B bound to the W vacancy in NW (space group Pm-3m) (boron with 3 N in its first coordination shell) was studied in r2SCAN, where its minimum B-N distance equals 1.44 Å, its B distance to the closest unrelaxed N site (occupied sites only) equals 1.63 Å and its separation between the boron atom and the closest vacant tungsten lattice site equals 2.1 Å.